Calculated properties

Calculations on FeVO4 (space group Cmmm) with GGA-PBE (remark: not the ground state) yield a magnetic moment of 0.56 μB/atom.

With PW91, we obtain for VTaO₄ (space group Cmmm, #65) a magnetic moment of 0.33 μB/atom.

When SrRuO3 (perovskite) is measured, the saturation moment per atom is 0.32 μB (approximate, ground state). Calculations on cubic perovskite SrRuO₃ with vdW-DF-C09 yield a magnetic moment of 0.27 μB/atom.

Calculations on Mn2PdZn (space group P4/mmm) (-1.2% biaxial strain in the (001) plane) with GGA-PBEsol (remark: not the ground state) yield a magnetic moment of 1.93 μB/atom.

With LDA, we obtain for MnVO4 (space group P21/c) (+1.6% biaxial strain in the (010) plane) a magnetic moment of 0.60 μB/atom.

Calculations on Li₃V₂SbO₆ (space group C2/m, #12) with PBE+U yield a magnetic moment of 0.00 μB/atom.

Calculations on CuV₂Se₄ (space group Fd3̄m, #227) with GGA-PBE yield a magnetic moment of 0.44 μB/atom.

As measured, Ni0.75Pt0.25 (alloy) has a saturation moment per atom of 0.44 μB. With r²SCAN, we obtain for Ni3Pt (space group Fm-3m) a magnetic moment of 0.62 μB/atom.

Calculations on Ba2TiRuO6 (space group P4/mmm) with HSE06 yield a magnetic moment of 0.10 μB/atom.

Calculations on MgMnSeTe (space group Pmm2, #25) with LDA (remark: not the ground state) yield a magnetic moment of 1.25 μB/atom.

Calculations on SrCaVO₄ (space group I4mm, #107) with GGA-PBE yield a magnetic moment of 0.12 μB/atom.

Calculations on Na₂LiNi₃O₆ (space group P1̄, #2) (biaxially strained by -4.5% in the (010) plane, cell otherwise fixed) with HSE06 yield a magnetic moment of 0.25 μB/atom.

Calculations on TiV3O8 (space group Cm) (-1.2% biaxial strain in the (001) plane) with GGA-PBEsol yield a magnetic moment of 0.25 μB/atom.

Calculations on NaGd3F10 (space group Fm-3m) with PBE+U yield a magnetic moment of 1.50 μB/atom.

With AM05, we obtain for LiCo₇O₈ (space group R3̄m, #166) a magnetic moment of 0.19 μB/atom.

Calculations on Zr₃Nb₂Cr₃N₈ (space group Pm, #6) with HSE06 yield a magnetic moment of 0.44 μB/atom.

Calculations on Cr₂AlBi (space group P2₁, #4) with LDA yield a magnetic moment of 0.44 μB/atom.

With GGA-PBE, we obtain for Ni₄Hf₄Ge₇ (space group I4/mmm, #139) a magnetic moment of 0.00 μB/atom.

With GGA-PBE, we obtain for NbFe₆Ge₆ (space group P6/mmm, #191) (AFM stacking of FM (0001) layers) a magnetic moment of 0.00 μB/atom.

In the lab, YTiO3 (phase not stated) shows a saturation moment per atom of 0.168 μB (single crystal, 4.2 K). Calculations on YTiO₃ (space group P6₃/mmc, #194) with vdW-DF2 yield a magnetic moment of 0.04 μB/atom.

With GGA-PBE, we obtain for Sr₂HfRuO₆ (space group P4/mcc, #124) (+2.4% (001) biaxial strain) (remark: doubtful: the run may have ended in a false, metastable or unconverged electronic or spin state) a magnetic moment of 0.09 μB/atom.

Calculations on FeAs (space group P63/mmc) (started as wurtzite) with GGA-PBEsol (remark: not the ground state; doubtful) yield a magnetic moment of 0.76 μB/atom.

With r²SCAN, we obtain for AgMnSi₂O₆ (space group C2/c, #15) a magnetic moment of 0.40 μB/atom.

In the lab, YMnO3 (hexagonal, P63cm) shows a saturation moment per atom of 0.04 μB (in a saturating field, average per Mn over oxygen-deficient strained film on Al2O3 with coexisting ferromagnetic and antiferromagnetic regions, SQUID magnetometry). Calculations on paraelectric hexagonal YMnO₃ (space group P6₃/mmc, #194) (magnetic ordering: ferromagnetic) with LDA yield a magnetic moment of 0.80 μB/atom.

Calculations on Na3MgCo2F9 (space group P4/mmm) with r²SCAN yield a magnetic moment of 0.00 μB/atom.

Calculations on Fe₂PtNi (space group Pmm2, #25) with GGA-PBE yield a magnetic moment of 1.59 μB/atom.

With GGA-PBEsol, we obtain for PtCo₂Si₃ (space group P4/mmm, #123) a magnetic moment of 0.14 μB/atom.

With optB88-vdW, we obtain for Sr2RuNbO6 (space group I4/m) a magnetic moment of 0.09 μB/atom.

With GGA-PBE, we obtain for Ba₂Mn₃Ir (space group Ama2, #40) a magnetic moment of 0.00 μB/atom.

Calculations on CoMnFeS₄ (space group Imma, #74) with WC (remark: not the ground state) yield a magnetic moment of 0.65 μB/atom.

Calculations on Gd₆Ir₆As₁₇ (space group I4̄3m, #217) with PBE+U yield a magnetic moment of 0.00 μB/atom.

Calculations on LiFeS₂ (space group P3̄m1, #164) with LDA yield a magnetic moment of 0.25 μB/atom.